Computed values

r2SCAN+rVV10 predicts that a ferroelectric Pca2_1 Hf0.5Zr0.5O2(001) film sandwiched between Ag(111) electrodes under short-circuit conditions (8 cation planes thick, ordered alloy, fcc Ag strained to fit the film, abrupt single-domain model, polarization counted from cubic fluorite, polarized from bottom to top, with one O moved from the film's outermost layer into the electrode at the top interface, one per 79 Å², neutral cell) (remark: not checked against measurements) has a distance from the emptied site to the nearest Zr (after relaxation) of 1.86 Å, a distance from the emptied site to the nearest O (after relaxation) of 1.83 Å, a distance from the emptied site to the nearest Hf (after relaxation) of 2.01 Å, a distance from the emptied site to the nearest Ag (after relaxation) of 2.32 Å and a distance from the moved O to the nearest Ag (after relaxation) of 2.22 Å.